{"compound": "hexagonal Ti10Sn3Sb3", "space_group": "P-62m", "method": "DFT (r2SCAN)", "K_0 [GPa]": 115}
{"compound": "monoclinic Mg2NbN3", "space_group": "C2/c", "method": "the RPA on formation and cohesion (on r2SCAN's orbitals)", "formation energy in the random phase approximation [eV atom⁻¹]": -1.12, "E_coh (RPA) [eV atom⁻¹]": 5.12}
{"compound": "monoclinic Ga8O5(BO4)(BO3)3", "space_group": "Cm", "method": "DFT (r2SCAN)", "calculated smallest direct band-gap energy E_g,dir [eV]": 3.60, "expt.": "Ga8O5(BO4)(BO3)3 (C2/m): band gap 4.46 eV (powder, sol-gel synthesis)"}
{"compound": "tetragonal ordered Cd0.8Zn0.2S", "space_group": "I-4", "method": "r2SCAN+rVV10", "average volume per atom [Å^3/atom]": 24}
{"compound": "tetragonal Mn3Co4Si", "space_group": "I4/mmm", "method": "DFT (r2SCAN)", "formation enthalpy [eV atom⁻¹]": -0.3}
{"compound": "gamma-Ca2SiO4", "space_group": "Pnma", "method": "r2SCAN+rVV10", "D_calc [g cm⁻³]": 3.01, "formation energy with respect to competing phases [meV atom⁻¹]": -21, "E_coh [eV atom⁻¹]": 6.32, "expt.": "density 2.97 g/cm³ (γ (shannonite))"}
{"compound": "CsCeMnO3", "space_group": "Cmcm", "method": "r2SCAN+U", "energy of the lowest non-altermagnetic order relative to the lowest altermagnetic order [meV per magnetic atom]": -15.6}
{"compound": "orthorhombic BiCu3O6", "space_group": "Cmmm", "method": "DFT (r2SCAN)", "formation enthalpy [eV atom⁻¹]": -0.7}
{"compound": "tetragonal Pd2SeI2", "space_group": "I41/amd", "method": "optB86b-vdW", "D_calc [g cm⁻³]": 5.27, "formation energy with respect to competing phases [meV atom⁻¹]": 86}
{"compound": "trigonal MnFe4Ga", "space_group": "P-3m1", "method": "DFT (r2SCAN)", "shear modulus [GPa]": 70, "Young's modulus [GPa]": 176}
{"compound": "Pd2HfGa", "space_group": "Fm-3m", "method": "DFT (r2SCAN)", "average volume per atom [Å^3/atom]": 16}
{"compound": "monoclinic Al2Ti7O15", "space_group": "C2/m", "system": "(201) face", "method": "DFT (r2SCAN)", "surface energy [J/m²]": 1.2}
{"compound": "orthorhombic KGe2N3", "space_group": "Cmc21", "method": "DFT (r2SCAN)", "average volume per atom [Å^3/atom]": 13}
{"compound": "Zn4BeS5", "space_group": "I-4", "method": "r2SCAN+rVV10", "formation enthalpy [eV atom⁻¹]": -1.0}
{"compound": "monoclinic Hf2Se3", "space_group": "C2/m", "method": "DFT (r2SCAN)", "formation enthalpy [eV atom⁻¹]": -1.4}
{"compound": "rhombohedral Ba3(PO4)2", "space_group": "R-3m", "method": "r2SCAN+rVV10", "net magnetic moment μ [μB/atom]": 0.0}
{"compound": "Te17Se12", "space_group": "P1", "method": "r2SCAN+rVV10", "D_calc [g cm⁻³]": 5.13, "formation energy with respect to competing phases [meV atom⁻¹]": 122, "E_coh [eV atom⁻¹]": 2.46}
{"compound": "hexagonal Ti2In2N", "space_group": "P63/mmc", "system": "double counting: fixed, bands: pbesol, kelvin: 600", "method": "PBEsol+DMFT at 600 K with a fixed double counting, paramagnetic", "energy gap from paramagnetic DMFT [eV]": 0.0, "mass renormalisation factor within DMFT": 1.18, "γ per formula unit (DMFT) [mJ/(mol K²)]": 8.1, "largest long-lived local moment along one axis in paramagnetic DMFT [Bohr magnetons]": 0.12, "largest DMFT instantaneous on-site magnetic moment (z component) [Bohr magnetons]": 1.57}
{"compound": "tetragonal Fe2Ni3", "space_group": "I4/mmm", "method": "DFT (r2SCAN)", "average volume per atom [Å^3/atom]": 11}
{"compound": "orthorhombic V3AsN", "space_group": "Cmcm", "method": "DFT (r2SCAN)", "shear modulus [GPa]": 81, "Young's modulus [GPa]": 207}
{"compound": "Ti2VO4", "space_group": "C2/m", "method": "r2SCAN+U", "shear modulus [GPa]": 89, "Young's modulus [GPa]": 223}
{"compound": "RaFeO3", "space_group": "P4/mbm", "method": "DFT (r2SCAN)", "K_0 [GPa]": 105}
{"compound": "monoclinic Tl2CuAsO4", "space_group": "P21", "method": "r2SCAN+U", "average volume per atom [Å^3/atom]": 17}
{"compound": "thiospinel CuTi2S4", "method": "DFT-PBEsol", "net magnetic moment μ [μB/atom]": 0.0}